{"compound": "Sc3Co6AlIn2", "space_group": "C2/m", "method": "DFT (PBEsol)", "Debye temperature Θ_D from the average sound velocity [K]": 435.8}
{"compound": "intermetallic SrIrRh", "space_group": "Imma", "method": "hybrid DFT (HSE06)", "Debye temperature Θ_D from the average sound velocity [K]": 284.9}
{"compound": "Li₄HgN₂ (lithium mercury nitride)", "space_group": "R3̄m", "method": "DFT (PBEsol)", "Debye temperature Θ_D from the average sound velocity [K]": 426.2}
{"compound": "ordered Cs₀.₅Na₀.₅MgAs", "space_group": "P4mm", "method": "DFT (PBEsol)", "Debye temperature Θ_D from the average sound velocity [K]": 197.1}
{"compound": "Ga5P4As", "space_group": "Imm2", "method": "PET-OMAD-S (machine-learned potential)", "Debye temperature Θ_D from the average sound velocity [K]": 379.9}
{"compound": "Ba4N2FI", "space_group": "R-3m", "method": "DFT (PBEsol)", "Debye temperature Θ_D from the average sound velocity [K]": 214.8}
{"compound": "intermetallic ReFePd", "space_group": "P3m1", "method": "DFT (r2SCAN)", "remark": "not the ground state; doubtful", "Debye temperature Θ_D from the average sound velocity [K]": 406.8}
{"compound": "ordered AgGa₀.₅Al₀.₅O₂", "space_group": "Pmma", "method": "DFT (PBEsol)", "Debye temperature Θ_D from the average sound velocity [K]": 426.0}
{"compound": "NaK₂I₃ (sodium potassium iodide)", "space_group": "P3̄m1", "method": "vdW-DF2", "Debye temperature Θ_D from the average sound velocity [K]": 141.6}
{"compound": "GaAl3Sb3As", "space_group": "R3m", "method": "DFT (PBEsol)", "Debye temperature Θ_D from the average sound velocity [K]": 290.2}
{"compound": "CaSn₃Se₄ (calcium tin selenide)", "space_group": "Pm3̄m", "method": "DFT-LDA", "Debye temperature Θ_D from the average sound velocity [K]": 258.0}
{"compound": "intermetallic Ti₂WAl", "space_group": "P4/mmm", "method": "DFT-LDA", "Debye temperature Θ_D from the average sound velocity [K]": 409.9}
{"compound": "Cd₂ZnSeTe₂", "space_group": "I4̄m2", "method": "DFT (PBEsol)", "Debye temperature Θ_D from the average sound velocity [K]": 186.5}
{"compound": "RbSnAs (rubidium tin arsenide)", "space_group": "P3m1", "method": "DFT-LDA", "Debye temperature Θ_D from the average sound velocity [K]": 197.0}
{"compound": "Y₄Bi₃Sb (yttrium bismuth antimonide)", "space_group": "Cmmm", "method": "DFT (PBEsol)", "Debye temperature Θ_D from the average sound velocity [K]": 225.0}
{"compound": "Ra₂SrWO₆ (radium strontium tungsten oxide)", "space_group": "C2/m", "method": "DFT (PBEsol)", "Debye temperature Θ_D from the average sound velocity [K]": 226.6}